formula; system; theory; remark; nuclear quadrupole coupling constant C_Q of ⁶⁷Zn [MHz]
low-density amorphous InGaZnO4 (5.53 g/cm³); Zn atom (bonded to 4 O at 1.99 to 2.11 Å), sample 3, generated by quenching, no defect introduced; r²SCAN with semicore states; "such values missed their lab check; a learned potential made the glass"; -11.9